First-principles data

Crystal	Functional	Remark	Result
Co(0001) on Ta2O5(100) (B-type pentoxide structure)	r2SCAN+rVV10	this method failed a lab check: a work of adhesion's change between two substrates	W<sub>sep</sub> 1.22 J/m²; W<sub>ad</sub> (capped at 2γ_metal) 1.22 J/m²; equilibrium wetting angle θ<sub>eq</sub> 121 degrees
MAX-phase Zr<sub>2</sub>InN(0001) on top of tetragonal W<sub>2</sub>B(101)	r2SCAN+rVV10	-	W<sub>sep</sub> 5.17 J/m²; shortest interatomic distance across the interface 2.57 Å; contact potential difference Φ(Zr<sub>2</sub>InN) − Φ(W<sub>2</sub>B) 0.22 eV
cubic FeS<sub>2</sub>(100) on top of cubic ZnS(100)	r2SCAN+rVV10	-	W<sub>sep</sub> 0.91 J/m²; shortest interatomic distance across the interface 2.38 Å; interface dipole (ID) 0.24 eV
face-centered cubic Au(100) on top of anti-K2NiF4-type Ca<sub>4</sub>P<sub>2</sub>O(001)	r2SCAN+rVV10	this method failed a lab check: work of separation	W<sub>sep</sub> 1.46 J/m²
rock-salt NbN(100) on top of monoclinic NdSe<sub>2</sub>(100)	r2SCAN+rVV10	this method failed a lab check: work of separation	W<sub>sep</sub> 0.98 J/m²
Sr(111) on SrHfO3(001) (orthorhombic perovskite structure)	r2SCAN+rVV10	this method failed a lab check: a work of adhesion's change between two substrates	W<sub>sep</sub> 0.91 J/m²; equilibrium wetting angle θ<sub>eq</sub> 0 degrees
Co(0001) in contact with Ca-terminated CaZrO<sub>3</sub>(010) (orthorhombic perovskite type)	r2SCAN+rVV10	this method failed a lab check: a work of adhesion's change between two substrates	W<sub>sep</sub> 1.56 J/m²; W<sub>ad</sub> (capped at 2γ_metal) 1.56 J/m²; equilibrium wetting angle θ<sub>eq</sub> 113 degrees
W(110) in contact with Pb-terminated PbTiO<sub>3</sub>(100) (tetragonal perovskite type)	r2SCAN+rVV10	this method failed its lab check	W<sub>sep</sub> 1.29 J/m²; W<sub>ad</sub> (capped at 2γ_metal) 1.29 J/m²; equilibrium wetting angle θ<sub>eq</sub> 132 degrees
body-centered cubic V(110) on top of eulytine-type Bi<sub>4</sub>Ge<sub>3</sub>O<sub>12</sub>(110)	r2SCAN+rVV10	this method failed a lab check: work of separation	W<sub>sep</sub> 3.94 J/m²
B1 MgO(100) on top of InSe(0001) (P-6m2)	r2SCAN+rVV10	-	W<sub>sep</sub> 0.30 J/m²; shortest interatomic distance across the interface 3.21 Å; interface dipole (ID) 0.02 eV
cubic BaZrO<sub>3</sub>(110) on top of orthorhombic BaCeO<sub>3</sub>(001)	r2SCAN+rVV10	-	W<sub>sep</sub> 2.64 J/m²; shortest interatomic distance across the interface 2.09 Å; interface dipole (ID) 0.36 eV
InSe(0001) (P-6m2) on top of hexagonal CdS(10-10)	r2SCAN+rVV10	-	W<sub>sep</sub> 0.33 J/m²; shortest interatomic distance across the interface 3.00 Å; interface dipole (ID) -0.81 eV